Simulation summary

[PBEsol] tetragonal SrHfO3 [I4/mcm, No. 140], +1.5% biaxial strain in the (110) plane: energy difference ΔE with respect to the unstrained lattice = 7.199 meV atom⁻¹, avg. in-plane stress (+ = tension) = 5.543 GPa
[PET-OMat-S (machine-learned potential)] wurtzite ZnTe, +2.25% shear strain between [1-100] and [11-20]: energy difference ΔE with respect to the unstrained lattice = 0.871 meV atom⁻¹, tangential stress = 0.432 GPa
[r²SCAN] Be3ZnSe4 [P-43m], +1.5% biaxial strain in the (110) plane, other dimensions held: energy difference ΔE with respect to the unstrained lattice = 4.600 meV atom⁻¹, avg. in-plane stress (+ = tension) = 2.661 GPa
[LDA] AuGaSe2 [P4_2/m, No. 84], +1% biaxial strain in the (110) plane: energy difference ΔE with respect to the unstrained lattice = 0.656 meV atom⁻¹, avg. in-plane stress (+ = tension) = 0.460 GPa
[PBEsol] Al5AsSb4 [R3m, No. 160], -1.6% biaxial strain in the (0001) plane: energy difference ΔE with respect to the unstrained lattice = 5.585 meV atom⁻¹, avg. in-plane stress (+ = tension) = -2.005 GPa
[PBEsol] CuGa2AsS2 [I-4m2, No. 119], +2% uniaxial strain along [100]: energy difference ΔE with respect to the unstrained lattice = 2.456 meV atom⁻¹, σ (uniaxial, tension positive) = 2.012 GPa
[GFN1-xTB (tight binding)] 10H-SiC [P3m1, No. 156], -0.5% uniaxial strain along [0001]: energy difference ΔE with respect to the unstrained lattice = 0.379 meV atom⁻¹, σ (uniaxial, tension positive) = -2.156 GPa
[PET-OMat-S+D3(BJ) (machine-learned potential)] Ga3AlPAs3 [P3m1, No. 156], +2% biaxial strain in the (0001) plane: energy difference ΔE with respect to the unstrained lattice = 8.947 meV atom⁻¹, avg. in-plane stress (+ = tension) = 3.119 GPa
[MACE-MPA-0 (machine-learned potential)] Cs2NaInI4 [P2/m], +2% biaxial strain in the (001) plane: energy difference ΔE with respect to the unstrained lattice = 1.653 meV atom⁻¹, avg. in-plane stress (+ = tension) = 0.236 GPa
[HISS] MoP2 [C2/m], -3% biaxial strain in the (001) plane: energy difference ΔE with respect to the unstrained lattice = 36.78 meV atom⁻¹, avg. in-plane stress (+ = tension) = -14.69 GPa
[r²SCAN] CoSb2-type IrN2, +2.4% uniaxial strain along [010], other dimensions held: energy difference ΔE with respect to the unstrained lattice = 13.23 meV atom⁻¹, σ (uniaxial, tension positive) = 18.55 GPa
[PET-MAD-S 1.6 (machine-learned potential)] FrRb2TaO4 [I-42m], -1% biaxial strain in the (001) plane: energy difference ΔE with respect to the unstrained lattice = 0.486 meV atom⁻¹, avg. in-plane stress (+ = tension) = -0.363 GPa